| Crystal | Space group | Case | Theory | Remark | Result |
|---|---|---|---|---|---|
| excess P atom in non-crystalline Ta50C25N25 | - | relaxed from the largest voids, mean over sites | DFT-r2SCAN | a learned potential made the glass | atoms-in-molecules (AIM) charge on P in its relaxed site -0.84 e; Bader volume of P at rest 16.5 Å3; on-site magnetic moment of phosphorus in its relaxed configuration 0 μ_B; shortest interatomic distance from P after relaxation 2.16 Å |
| TiSi | Pnma | P trapped at a vacancy of Si, P next to 2 Si and 7 Ti | DFT-r2SCAN | - | q_Bader(P) -1.75 e; V_Bader(P) 19.6 Å3 |